Computed values

## tetragonal Cu1 P1 S3 (P4₂/mnm), ε = +3.6% along [001], all other strain components zero
DFT (PBEsol) results
remark: doubtful
mean electronic relative permittivity: 7.537
long-wavelength refractive index (mean over directions): 2.745

## monoclinic O1 S5 Sr1 Ta2 (Cm)
r2SCAN50 results
calculated smallest direct gap: 4.490 eV

## cubic Ru2 Sn1 Zr1 (Fm3̄m), -0.5% biaxial strain parallel to (001)
MACE-MPA-0 (machine-learned potential) results
energy relative to the unstrained cell: 0.744 meV/atom
mean in-plane stress, positive in tension: -1.411 GPa

## orthorhombic Al2 As1 Ga3 Sb4 (Imm2)
HSEsol results
calculated smallest direct gap: 0.939 eV

## cubic Ni2 Ti1 (Fd3̄m), +1.6% [001] uniaxial strain
DFT-LDA results
volume: 11.8 Å³/atom

## monoclinic C4 Ga1 Ta2 Ti1 (P2/m)
PET-MAD-S 1.6 (machine-learned potential) results
shear modulus (Hill average): 154.3 GPa
Young's modulus (Hill average): 389.4 GPa
Poisson's ratio (Hill average): 0.262
longitudinal speed of sound in a polycrystal: 6.862 km/s
transverse speed of sound in a polycrystal: 3.897 km/s
elastic Debye temperature: 584.0 K

## monoclinic Br3 F1 H2 I3 Sc3 (Cm)
HSE06+D3(BJ) results
formation energy: -1.89 eV/atom

## trigonal Pb2 S2 Sn1 Te1 (P3̄m1), +1.2% [0001] uniaxial strain
HSE06 hybrid DFT results
lattice constant a: 4.292 Å
lattice constant c: 10.69 Å
density: 7.062 g/cm³
mean distance to the nearest neighbour: 3.012 Å
shortest distance from Te to its first shell of neighbours: 3.213 Å
longest distance from Te to its first shell of neighbours: 3.213 Å